Computed values

Q: What does r2SCAN+rVV10 give for ScSi(111) on CrO2(110)?
A: The W_sep is 3.78 J/m², the shortest distance across the interface is 1.66 angstrom and the contact potential across the interface is -1.91 eV.

Task: estimate the r2SCAN+rVV10 result for CuAl(001) on rhombohedral InSe(0001) (remark: this method failed a lab check: work of separation).
Answer: W_sep 0.72 J/m²

Q: What does r2SCAN+rVV10 give for the NaTaO3(120) (orthorhombic perovskite type)/Pd(111) interface (remark: this method failed a lab check: a work of adhesion's change between two substrates)?
A: The W_sep is 0.88 J/m², the work of adhesion (capped at twice the metal surface energy) is 0.88 J/m² and the wetting angle is 122 °.

Q: What does r2SCAN+rVV10 give for the HfO2(210) (polar orthorhombic hafnia structure)/TiN(001) interface?
A: The separation between the metal and substrate slabs is 1.97 angstrom.

Task: estimate the r2SCAN+rVV10 result for monoclinic HfZrO4(001) [ferroelectric hafnia (100)] on LiCl(100).
Answer: W_sep 1.15 J/m², shortest distance across the interface 1.86 angstrom and interface dipole potential 0.97 eV

Task: estimate the r²SCAN result for crystalline W3Zr on amorphous ZrO2 with 4.5 O/nm² between them (remark: a learned potential made the glass; this method failed its lab check).
Answer: eWF 3.634 eV

Task: estimate the r²SCAN result for VPt3 on an AlGaAs2(110) substrate.
Answer: γ_int 0.47 J/m²

Q: What does r2SCAN+rVV10 with HSE06 band edges give for a Ti(0001)/c-BN(110) Schottky contact (remark: this method failed a lab check: a barrier's change between two metals on one substrate)?
A: The n-type SBH is 3.24 eV and the p-type SBH is 2.55 eV.

Task: estimate the r2SCAN+rVV10 result for Au(001) on CaTiO3(100) (orthorhombic perovskite structure).
Answer: separation between the metal and substrate slabs 2.11 angstrom

Task: estimate the r²SCAN result for OsW on amorphous HfO2 (remark: a learned potential made the glass).
Answer: work function of the metal surface exposed by separating the interface 4.476 eV and work per unit area to separate the interface without relaxation 2.877 J/m²

Q: What does HSE06 with spin–orbit coupling give for the junction between InSb and CdxMg1−xTe (x = 0.625) (substrate: Cd0.625Mg0.375Te(110))?
A: The VBM of InSb relative to Cd0.625Mg0.375Te is 1.047 eV, the calculated band gap Eg of InSb is 0.097 eV and the calculated band gap Eg of Cd0.625Mg0.375Te is 1.856 eV.

Q: What does r2SCAN+rVV10 give for Fm-3m Li2O(111) on Pmc21 InGaN2(010) [wurtzite (10-10)]?
A: The W_sep is 1.59 J/m², the shortest distance across the interface is 1.95 angstrom and the interface dipole potential is -3.11 eV.